Simulation summary

compound & space group & functional & energy spacing of the two uppermost valence bands [eV] \\
\hline
La2O2(CN2) & P63/mmc & r2SCAN & 0.00 \\
bismuth scandium oxide (BiScO$_{3}$) & Pnma, orthorhombic & r2SCAN & 0.00 \\
C$_{9}$H$_{7}$BN$_{10}$ & P-1, triclinic & r2SCAN+rVV10 & 0.01 \\
SnY$_{2}$CaO$_{6}$ & R3, rhombohedral & r2SCAN & 0.02 \\